Simulation summary

compound  symmetry  system  method  remark  isotropic hf interaction constant a of ⁶⁹Ga [MHz]  ⁶⁹Ga anisotropic hyperfine parameter b (A∥ = a + 2b) [MHz]
wurtzite gallium(III) nitride  P6₃mc  indium-vacancy pair (InGa–VN), charge +2, spin 1/2, about Cs symmetry, nucleus: Ga with 3 N at 1.88 Å, 3.38 Å from the atom with the most spin  DD-PBE0 on HSE06 geometries  the isotropic part lacks core polarization  -40.0  12.3